Computed values

PBE+D3(BJ) run on trigonal ZrSSe (space group P3m1), on the lattice of SnSSe (remark: doubtful) finished: static dielectric constant = 42.2